CaBiF6 in P4_2/m by PBEsol → cell volume per atom 13.8 Å³/atom
CaSm2BeO5 in Pnma by HSE06 → cell volume per atom 11.6 Å³/atom
Li4LaBr5 in R3m by HSEsol → cell volume per atom 21.4 Å³/atom
Ti2PTe2 in R-3m by r2SCAN+D4 → cell volume per atom 22.3 Å³/atom